Crystal	System	Functional	Remark	Net Pt growth per cycle (100 °C) [atoms/nm²]	Net Pt growth per cycle (200 °C) [atoms/nm²]	Net Pt growth per cycle (300 °C) [atoms/nm²]	Net Pt growth per cycle (400 °C) [atoms/nm²]
thermal ALD of Pt on Pt(111) from PtF6, then SiH(CH3)3	doses: 10 Pa for 2 s then 100 Pa for 10 s, with 5 s purges	a mean-field microkinetic model on rev-vdW-DF2 (worse than guessing on published processes)	this model missed its lab check; saturation is unsure, as dense layers rebuild the surface; no growth of Pt, with solid C favoured; that may be false, as this functional puts deposition too far uphill	0.00	0.00	0.00	0.00